C15H12N4O4S in #2 by r²SCAN+rVV10 -> effective electron mass at 10° to the [011] direction 24 m_0